DFT results

Compound	Symmetry	System	Theory	Remark	Result
MgSc2Pt2	Immm, No. 71	-	AM05	-	calculated band gap 0.0 eV
RbInO2	R3m, No. 160	-	PET-OMAD-S+D3(BJ) (machine-learned potential)	-	bulk modulus 96 GPa
Sr2PdPt	R3m, No. 160	constrained to the Sr2PdCu lattice	DFT-HSE06	-	lowest optical phonon at the zone centre (negative if imaginary) 75.32 cm⁻¹
LaAl	Pm-3m, No. 221	-	GAM	-	density of states within about 0.2 eV of the Fermi level 0.328 states/eV per atom; mean Fermi velocity 4.812 10⁵ m/s
Ba2AlTaO6	Fm-3m, No. 225	under uniaxial strain of +1.5% in the [001] direction, other dimensions fixed	DFT-PBEsol	-	energy relative to the unstrained cell 2.031 meV/atom; uniaxial stress, positive in tension 3.755 GPa
GeO2	Ima2	+2% uniaxial strain along [100]	DFT-PBEsol	-	energy relative to the unstrained cell 1.188 meV/atom; uniaxial stress, positive in tension 1.062 GPa
GaPSiS	P3m1	-	PBEsol+D3(BJ)	without LO-TO splitting	top optical phonon 496 cm⁻¹
RbBeP	P6_3/mmc, No. 194	-	DFT-PBEsol	-	lowest optical phonon at the zone centre (negative if imaginary) 58.66 cm⁻¹
ordered LaSe0.75S0.25	Pm-3m, No. 221	-	PET-OMAD-S (machine-learned potential)	-	energy of formation -1.9 eV per atom
BiScS3	P2_1/m, No. 11	-	DFT-PBEsol	without LO-TO splitting	top optical phonon 338 cm⁻¹
CdI2-type HfSe2	-	under +1.2% shear between [1-100] and [11-20]	rev-vdW-DF2	without LO-TO splitting	top optical phonon 215 cm⁻¹
LaPtSi2	R-3m, No. 166	-	vdW-DF3-opt1	doubtful: it includes the strain energy of another functional's geometry	energy of formation -0.9 eV per atom